Fe5Ni3Ir3Ga (C2) was studied in DFT (PBEsol), where its magnetization M equals 1.12 μB/atom. the (100) ZnVO3 surface (Pnma) (slab thickness = 10.2 Å) was studied in r2SCAN+D3(BJ), where its magnetization M equals 0.20 μB/atom. Within hybrid DFT (HSE06), the (111) surface of UAl3 (Pm-3m) (4.9 Å film) (remark: not the ground state) is found to have a magnetization M of 0.73 μB/atom. Within TM, a slab model of the (010) surface of Hf2TiIrO8 (approximately 10 Å in thickness, {110}-oriented with respect to the parent tetragonal axes) is found to have a magnetization M of 0.08 μB/atom.